DFT results

[r2SCAN+rVV10] La4Bi3 (I-43d): m(La) = 0.28 μB
[DFT (r2SCAN)] RhGeF6 (P-1, No. 2): m(Rh) = 0.72 μB